Simulation summary

We ran r2SCAN+DMFT on the frontier bands at 600 K, paramagnetic on CaCrO3 (space group Pnma) (bands: r2scan, kelvin: 600) and found that its screened local moment along a single axis in paramagnetic frontier-band DMFT is 1.9 μ_B.